Calculated properties

## NaBiSe2 (C2/c)
DFT-HSE06 results
computed smallest direct gap: 1.11 eV

## Zn3Si2P4Te (C2, No. 5)
r2SCANh results
computed smallest direct gap: 1.97 eV
computed electronic band gap Eg with SOC included: 1.73 eV
D_calc: 4.10 g/cm3
formation energy ΔEcp relative to the most competing phases: 66 meV atom⁻¹

## TlBa2Hg2V3O12 (I41/acd)
DFT-HSE06 results
computed smallest direct gap: 3.23 eV
computed electronic band gap Eg with SOC included: 3.22 eV

## Cs2(NO3)(N3) (R3m)
DFT-HSE06 results
computed smallest direct gap: 4.39 eV
computed electronic band gap Eg with SOC included: 4.31 eV

## SrLaYSe4 (I2_12_12_1, No. 24)
DFT-HSE06 results
computed smallest direct gap: 2.59 eV
D_calc: 5.75 g/cm3
formation energy ΔEcp relative to the most competing phases: 46 meV atom⁻¹

## GaAlGe4As2 (R3m, No. 160)
DFT-HSE06 results
computed smallest direct gap: 1.00 eV

## Ag2CdSnTe4 (I-42m)
HSE06+D3 results
computed smallest direct gap: 0.70 eV
computed electronic band gap Eg with SOC included: 0.46 eV
D_calc: 6.18 g/cm3
formation energy ΔEcp relative to the most competing phases: 51 meV atom⁻¹

## LaSn3NbW3O16 (P1, No. 1)
DFT-HSE06 results
computed smallest direct gap: 3.72 eV
computed electronic band gap Eg with SOC included: 3.57 eV